DFT results

Crystal & Space group & System & Theory & Remark & Result \\
\hline
bare Mo(110) surface & - & C atom (bonded to 3 H and Si; one of 3 alike) of intact adsorbed SiMe3Cl, coverage 0.89 per nm² & r2SCAN on r2SCAN+rVV10 geometries & at best metastable, as a reacted form is lower & ground-state partial charge on C from Bader analysis -0.77 e; atoms-in-molecules (AIM) charge on C with the core vacancy present and its charge counted -1.46 e; Bader electrons gained by the adsorbate upon core-hole creation (overestimates the charge transfer) 0.36; range (max − min) of C 1s shifts over like atoms in the initial-state approximation 0.15 eV \\
hydroxylated monoclinic HfO2(-111), with 2.3 terminal OH and 2.3 bridging OH per nm² & - & C atom (in C9H17HfN2; bonded to H, 2 C and Hf; one of 5 alike) of the adsorbed product of the step O-H* + HfCp(NMe2)3 → O-Hf(C5H5)(NMe2)2* + HNMe2, coverage 0.76 per nm² & r2SCAN on r2SCAN+rVV10 geometries & the product may have lower forms & ground-state partial charge on C from Bader analysis -0.20 e; atoms-in-molecules (AIM) charge on C with the core vacancy present and its charge counted -1.29 e; Bader electrons gained by the adsorbate upon core-hole creation (overestimates the charge transfer) 0.18; range (max − min) of C 1s shifts over like atoms in the initial-state approximation 0.13 eV \\
Ru(0001)-(1×1)-H with H in all fcc hollows & - & C atom (in C8H25N4Ti, which has no bond to the surface; bonded to 3 H and N; one of 8 alike) of reacted Ti(NMe2)4 (turned into C8H25N4Ti (with H from the slab, with no bond to the surface)), coverage 0.99 per nm² & r2SCAN on r2SCAN+rVV10 geometries & other products may be lower; the hole is probably overscreened in this small cell; a charge-transfer final state, so the main line may lie higher & atoms-in-molecules (AIM) charge on C with the core vacancy present and its charge counted -0.81 e; Bader electrons gained by the adsorbate upon core-hole creation (overestimates the charge transfer) 0.54 \\
amorphous SiO2 with 4.1 OH per nm² & - & C atom (in C11H24N3Zr; bonded to H, 2 C and Zr; one of 5 alike) of reacted ZrCp(NMe2)3 (turned into C11H24N3Zr (with H from the slab, on O)), coverage 0.69 per nm² & r2SCAN on r2SCAN+rVV10 geometries & one small patch, and a learned potential made the glass; the surface is metastable, as it has a lower form; other products may be lower & ground-state partial charge on C from Bader analysis -0.16 e; atoms-in-molecules (AIM) charge on C with the core vacancy present and its charge counted -1.27 e; Bader electrons gained by the adsorbate upon core-hole creation (overestimates the charge transfer) 0.07; range (max − min) of C 1s shifts over like atoms in the initial-state approximation 0.10 eV \\
(111) face of TiN with a full O adlayer, one-third H-capped, occupying the positions of the missing next N layer & - & C atom (in C5H9N2, which has no bond to the surface; bonded to 3 H and N; one of 2 alike) of reacted 1,3-dimethylimidazol-2-ylidene (turned into C5H9N2 (with H from the slab, with no bond to the surface)), coverage 1.08 per nm² & r2SCAN on r2SCAN+rVV10 geometries & an idealized termination; other products may be lower & ground-state partial charge on C from Bader analysis 0.33 e \\
bare Rh(111) surface & - & C atom (bonded to 3 H and N; one of 8 alike) of intact adsorbed Sn(NMe2)4, coverage 1.01 per nm² & r2SCAN on r2SCAN+rVV10 geometries & partly dissociated, with a bond stretched by over 18%; at best metastable, as a reacted form is lower; the hole is probably overscreened in this small cell; a charge-transfer final state, so the main line may lie higher & atoms-in-molecules (AIM) charge on C with the core vacancy present and its charge counted -0.75 e; Bader electrons gained by the adsorbate upon core-hole creation (overestimates the charge transfer) 0.68 \\
4H-SiC & P63mc & interstitial Ta, 4H polytype, charge +3 & r²SCAN & - & Bader charge of one C atom 2.6 Å from the defect center -2.66 e; Bader charge of one Si atom 2.7 Å from the defect center 2.72 e; average net Bader charge of 2 silicon atoms at a distance of 3.6 Å from the defect centre 2.73 e; Bader charge of one C atom 3.6 Å from the defect center -2.73 e \\
bare W(110) surface & - & C atom (bonded to 2 H and C, and to 3 W of the surface) of intact adsorbed (2,4-dimethylpentadienyl)(ethylcyclopentadienyl)ruthenium, coverage 0.88 per nm² & r2SCAN on r2SCAN+rVV10 geometries & partly dissociated, with a bond stretched by over 18% & ground-state partial charge on C from Bader analysis -0.52 e; atoms-in-molecules (AIM) charge on C with the core vacancy present and its charge counted -1.24 e; Bader electrons gained by the adsorbate upon core-hole creation (overestimates the charge transfer) 0.78 \\
H-capped Si(111) with H bonded 1:1 to the top-layer Si atoms & - & C atom (in CHF2; bonded to H and 2 F, and to Si of the surface) of reacted CF2 (turned into CHF2 (with H from the slab, on Si)), coverage 0.87 per nm² & r2SCAN on r2SCAN+rVV10 geometries & other products may be lower & ground-state partial charge on C from Bader analysis 0.54 e; atoms-in-molecules (AIM) charge on C with the core vacancy present and its charge counted 0.00 e; Bader electrons gained by the adsorbate upon core-hole creation (overestimates the charge transfer) 0.32 \\
bare (0001) surface of α-Al2O3 & - & C atom (in CH3; bonded to 3 H, and to Al of the surface) of reacted SiHMe3 (split into C2H7Si (on Al and O) and CH3 (on Al)), coverage 0.73 per nm² & r2SCAN on r2SCAN+rVV10 geometries & other products may be lower & ground-state partial charge on C from Bader analysis -0.69 e; atoms-in-molecules (AIM) charge on C with the core vacancy present and its charge counted -1.35 e; Bader electrons gained by the adsorbate upon core-hole creation (overestimates the charge transfer) 0.16 \\
bare RuAl(110) & - & C atom (in CH3Zn; bonded to 3 H and Zn) of reacted ZnMe2 (split into CH3Zn (on Ru) and CH3 (on Al and Ru)), coverage 1.00 per nm² & r2SCAN on r2SCAN+rVV10 geometries & other products may be lower & ground-state partial charge on C from Bader analysis -0.35 e; atoms-in-molecules (AIM) charge on C with the core vacancy present and its charge counted -1.15 e; Bader electrons gained by the adsorbate upon core-hole creation (overestimates the charge transfer) 0.67 \\